DFT results

DD-PBE0 on HSE06 geometries gives the Ag_Zn–v_Zn pair in wurtzite zinc oxide (charge 0, spin 1/2, about Cs symmetry, nucleus: Zn with 4 O at 1.94 to 2.01 Å, 2.01 Å from the atom with the most spin, mean of 2 alike) a zinc-67 nuclear quadrupole coupling constant (NQCC) of 18.9 MHz and an atomic spin population (Voronoi partitioning) of 0.004 electrons.

r2SCAN on HSE06 geometries predicts that the point defect Zn_Al in wurtzite aluminum nitride (P6₃mc) (charge +1, spin 1, about Cs symmetry, nucleus: Zn with 4 N at 1.92 to 2.15 Å, part of the defect, 2.12 Å from the atom with the most spin) has a zinc-67 nuclear quadrupole coupling constant (NQCC) of -39.4 MHz and an atomic spin population (Voronoi partitioning) of 0.113 electrons.